Calculated properties

compound; space group; case; theory; remark; result
rhombohedral Mo₃Cr₃Si₂; R32; uniaxial strain ∥ [0001]: -3%; r2SCAN meta-GGA; -; V/N 12.8 Å^3/atom
hexagonal SbVC₂; P6₃mc; -; PET-OMAD-S (machine-learned potential); doubtful: it includes the strain energy of another functional's geometry; enthalpy of formation 0.79 eV per atom
beta1-NiZn; -; uniaxial [110] strain of +1%, laterally clamped; DFT (PBEsol); -; density of electronic states g(E) within roughly 0.2 eV on either side of the Fermi level 0.319 states/eV per atom
ZrTiV2N4; P2/m; -; DFT (PBE); doubtful; density of electronic states g(E) within roughly 0.2 eV on either side of the Fermi level 0.547 states/eV per atom
tetragonal BaTe₂ (barium ditelluride); I4/mcm; +1% biaxial strain parallel to (001); r2SCAN meta-GGA; -; "reciprocal of the direction-averaged inverse hole effective mass 0.422 m0; energy difference ΔE with respect to the unstrained lattice 1.464 meV/atom; average in-plane stress (tensile positive) 0.634 GPa"
hexagonal SnMoS₄; P6̄m2; -; PBE0; -; calculated lowest direct bandgap 2.128 eV
orthorhombic AlB₃N₄; Imm2; at 6 GPa; PBE+D3(BJ); -; "largest Al–ligand distance in the first coordination shell 1.686 Å; volume change -11.71 %"
tetragonal FeCoPt₂; P4/mmm; -; r2SCAN meta-GGA; -; "density of electronic states g(E) within roughly 0.2 eV on either side of the Fermi level 0.627 states/eV per atom; mean magnitude of the group velocity on the Fermi surface 4.713 10⁵ m/s; spin polarization near EF -53.63 %; largest atomic spin magnetic moment 3.210 Bohr magnetons"